Calculated properties

| compound | space group | method | energy of formation [eV/atom] |
|---|---|---|---|
| SnTiSe$_{4}$ | #10 | PBE+D3(BJ) | -0.68 |